An ordered monolayer of the phosphonic acid C12H24F3O3P (R-PO(OH)2 → RPO3H* + H*, R = 12,12,12-trifluorododecyl, H* on a surface anion) on bare GaN(10-10) (4.06 molecules per nm², 2 per cell) was studied in BEEF-vdW on rev-vdW-DF2 geometries (remark: not checked against measurements; protons moved, so the layer isn't quite the equation's product), where its monolayer formation energy per molecule from the uncoated substrate and the vapor (negative values favorable) equals -4.71 eV.
An ordered monolayer of the carboxylic acid C12H25NO2 (R-COOH → RCOO* + ½ H2, R = 11-aminoundecyl) on clean copper (100) surface (5.26 molecules/nm², 2 per cell) was studied in r2SCAN+rVV10 on rev-vdW-DF2 geometries (remark: not checked against measurements), where its monolayer formation energy per molecule from the uncoated substrate and the vapor (negative values favorable) equals -2.22 eV and its work function Φ of the uncoated substrate equals 4.66 eV.
Within optB88-vdW on rev-vdW-DF2 geometries, an ordered monolayer of the carboxylic acid C7H6O2 (R-COOH → RCOO* + ½ H2, R = phenyl) on bare Au(111) (3.43 molecules per nm², 1 per cell) (remark: not checked against measurements; without the herringbone reconstruction) is found to have a monolayer formation energy per molecule from the uncoated substrate and the vapor (negative values favorable) of -0.05 eV.
Within rev-vdW-DF2, an ordered monolayer of the alkyne C10H18 (R-C≡CH → RCC* + ½ H2, R = octyl) on bare NiAl(110) (4.33 molecules per nm², 1 per cell) (remark: not checked against measurements) is found to have a monolayer formation energy per molecule from the uncoated substrate and the vapor (negative values favorable) of -1.88 eV, a reaction energy per unit area relative to the uncoated surface and gas-phase molecules (negative = favorable) of -8.1 eV/nm² and a work function Φ of the uncoated substrate of 4.97 eV.
An ordered monolayer of the sulfonic acid C4H10O3S (R-SO3H → RSO3* + H*, R = butyl, H* on a surface anion) on bare (101̄0)-oriented AlN surface (4.32 molecules/nm², 2 per cell) was studied in r2SCAN+rVV10 on rev-vdW-DF2 geometries (remark: not checked against measurements), where its monolayer formation energy per molecule from the uncoated substrate and the vapor (negative values favorable) equals -4.90 eV.
Within optB88-vdW on rev-vdW-DF2 geometries, an ordered monolayer of the carboxylic acid C7H6O2 (R-COOH → RCOO* + H*, R = phenyl, H* on a surface anion) on rutile GeO₂, clean (110) surface (2.8 molecules/nm², 1 per cell) (remark: not checked against measurements; sensitive to the slab's thickness) is found to have a monolayer formation energy per molecule from the uncoated substrate and the vapor (negative values favorable) of -2.38 eV.
An ordered monolayer of the carboxylic acid C13H23F3O2 (R-COOH → RCOO* + ½ H2, R = 12,12,12-trifluorododecyl) on bare Al(111) (4.84 molecules per nm², 1 per cell) was studied in optB88-vdW on rev-vdW-DF2 geometries (remark: not checked against measurements; a thicker slab binds a little more weakly), where its monolayer formation energy per molecule from the uncoated substrate and the vapor (negative values favorable) equals -3.30 eV.
An ordered monolayer of the aminosilane C15H35NSi (O-H* + R-SiMe2(NMe2) → O-SiMe2R* + HNMe2, R = undecyl) on 4H-SiC(0001), with one OH on each top Si atom (2.04 molecules per nm², 1 per cell) was studied in optB88-vdW on rev-vdW-DF2 geometries (remark: not checked against measurements; on the hexagonally stacked one of this polytype's two terraces), where its monolayer formation energy per molecule from the uncoated substrate and the vapor (negative values favorable) equals -1.45 eV.
Within optB88-vdW on rev-vdW-DF2 geometries, an ordered monolayer of the aminosilane C10H12F5NSi (O-H* + R-SiMe2(NMe2) → O-SiMe2R* + HNMe2, R = pentafluorophenyl) on OH-covered (0001) face of α-Al₂O₃ bearing 15.3 bridging OH groups per square nanometre (3.41 molecules/nm², 2 per cell) (remark: not checked against measurements; includes a rearrangement of the surface) is found to have a monolayer formation energy per molecule from the uncoated substrate and the vapor (negative values favorable) of 0.82 eV.
An ordered monolayer of the carboxylic acid C13H10O2 (R-COOH → RCOO* + ½ H2, R = biphenyl-4-yl) on clean iridium (111) surface (5.24 molecules/nm², 2 per cell) was studied in rev-vdW-DF2 (remark: not checked against measurements; a thicker slab probably binds a little more strongly), where its monolayer formation energy per molecule from the uncoated substrate and the vapor (negative values favorable) equals -1.33 eV and its reaction energy per unit area relative to the uncoated surface and gas-phase molecules (negative = favorable) equals -7.0 eV/nm².
Within BEEF-vdW on rev-vdW-DF2 geometries, an ordered monolayer of the alcohol C18H38O (R-OH → RO* + H*, R = octadecyl, H* on a surface anion) on bare (001)-oriented monoclinic ZrO₂ surface (2.48 molecules/nm², 2 per cell) (remark: not checked against measurements; the surface may rebuild to a lower form) is found to have a monolayer formation energy per molecule from the uncoated substrate and the vapor (negative values favorable) of -2.59 eV.
An ordered monolayer of the thiol C18H38S (R-SH → RS* + ½ H2, R = octadecyl) on clean nickel (111) surface (3.85 molecules/nm², 1 per cell) was studied in BEEF-vdW on rev-vdW-DF2 geometries (remark: not checked against measurements), where its monolayer formation energy per molecule from the uncoated substrate and the vapor (negative values favorable) equals -2.30 eV and its work function Φ of the uncoated substrate equals 5.28 eV.
An ordered monolayer of the thiol C18H38S (R-SH → RS* + H*, R = octadecyl, H* on a surface anion) on bare (100)-oriented MgO surface (3.25 molecules/nm², 2 per cell) was studied in r2SCAN+rVV10 on rev-vdW-DF2 geometries (remark: not checked against measurements; protons moved, so the layer isn't quite the equation's product), where its monolayer formation energy per molecule from the uncoated substrate and the vapor (negative values favorable) equals -2.12 eV.
Within BEEF-vdW on rev-vdW-DF2 geometries, an ordered monolayer of the thiol C11H24S (R-SH → RS* + H*, R = undecyl, H* on a surface anion) on rutile SnO₂, clean (110) surface (4.66 molecules/nm², 2 per cell) (remark: not checked against measurements; sensitive to the slab's thickness) is found to have a monolayer formation energy per molecule from the uncoated substrate and the vapor (negative values favorable) of -1.43 eV.
Within optB88-vdW on rev-vdW-DF2 geometries, an ordered monolayer of the carboxylic acid C12H25NO2 (R-COOH → RCOO* + ½ H2, R = 11-aminoundecyl) on clean molybdenum (110) surface (3.58 molecules/nm², 1 per cell) (remark: not checked against measurements; a carboxylate has bent over, and binds through its carbon too) is found to have a monolayer formation energy per molecule from the uncoated substrate and the vapor (negative values favorable) of -3.74 eV.
An ordered monolayer of the thiol C8H18S (R-SH → RS* + ½ H2, R = octyl) on clean rhenium (0001) surface (4.36 molecules/nm², 2 per cell) was studied in rev-vdW-DF2 (remark: not checked against measurements), where its monolayer formation energy per molecule from the uncoated substrate and the vapor (negative values favorable) equals -2.64 eV, its reaction energy per unit area relative to the uncoated surface and gas-phase molecules (negative = favorable) equals -11.5 eV/nm² and its work function Φ of the uncoated substrate equals 5.28 eV.
Within optB88-vdW on rev-vdW-DF2 geometries, an ordered monolayer of the aminosilane C12H29NSi (O-H* + R-SiMe2(NMe2) → O-SiMe2R* + HNMe2, R = octyl) on hydroxylated monoclinic HfO₂(1̄11) with 2.3 terminal and 2.3 bridging OH per nm² (2.29 molecules/nm², 1 per cell) (remark: not checked against measurements) is found to have a monolayer formation energy per molecule from the uncoated substrate and the vapor (negative values favorable) of -1.85 eV.
An ordered monolayer of the alkyne C12H5F17 (R-C≡CH → RCC* + ½ H2, R = 1H,1H,2H,2H-perfluorodecyl) on clean cobalt (0001) surface (3.17 molecules/nm², 1 per cell) was studied in BEEF-vdW on rev-vdW-DF2 geometries (remark: not checked against measurements), where its monolayer formation energy per molecule from the uncoated substrate and the vapor (negative values favorable) equals -2.19 eV and its work function Φ of the uncoated substrate equals 5.14 eV.
Within optB88-vdW on rev-vdW-DF2 geometries, an ordered monolayer of the amine C6H7N (R-NH2 → RNH2*, R = phenyl) on bare tetragonal SrTiO3(001), TiO2-ended (2.2 molecules/nm², 2 per cell) (remark: not checked against measurements) is found to have a monolayer formation energy per molecule from the uncoated substrate and the vapor (negative values favorable) of -1.55 eV.
An ordered monolayer of the amine C10H6F17N (R-NH2 → RNH2*, R = 1H,1H,2H,2H-perfluorodecyl) on bare hex-La₂O₃(0001) (2.49 molecules/nm², 1 per cell) was studied in r2SCAN+rVV10 on rev-vdW-DF2 geometries (remark: not checked against measurements), where its monolayer formation energy per molecule from the uncoated substrate and the vapor (negative values favorable) equals -1.48 eV.
An ordered monolayer of the carboxylic acid C12H24O2 (R-COOH → RCOO* + H*, R = undecyl, H* on a surface anion) on clean wurtzite ZnO(101̄0) (3.98 molecules/nm², 2 per cell) was studied in optB88-vdW on rev-vdW-DF2 geometries (remark: not checked against measurements), where its monolayer formation energy per molecule from the uncoated substrate and the vapor (negative values favorable) equals -3.37 eV.
Within optB88-vdW on rev-vdW-DF2 geometries, an ordered monolayer of the sulfonic acid C12H26O3S (R-SO3H → RSO3* + H*, R = dodecyl, H* on a surface anion) on β-Ga₂O₃, clean (010) surface (4.37 molecules/nm², 3 per cell) (remark: not checked against measurements; the uncoated surface has a lower, rebuilt form) is found to have a monolayer formation energy per molecule from the uncoated substrate and the vapor (negative values favorable) of -4.16 eV.
An ordered monolayer of the alkyne C6H10 (R-C≡CH → RCC* + ½ H2, R = butyl) on bare Ta(110) (3.72 molecules per nm², 2 per cell) was studied in BEEF-vdW on rev-vdW-DF2 geometries (remark: not checked against measurements), where its monolayer formation energy per molecule from the uncoated substrate and the vapor (negative values favorable) equals -3.78 eV and its work function Φ of the uncoated substrate equals 5.01 eV.
An ordered monolayer of the thiol C11H25NS (R-SH → RS* + ½ H2, R = 11-aminoundecyl) on bare Rh(111) (4.6 molecules per nm², 2 per cell) was studied in rev-vdW-DF2 (remark: not checked against measurements), where its monolayer formation energy per molecule from the uncoated substrate and the vapor (negative values favorable) equals -2.85 eV, its reaction energy per unit area relative to the uncoated surface and gas-phase molecules (negative = favorable) equals -13.1 eV/nm² and its work function Φ of the uncoated substrate equals 5.46 eV.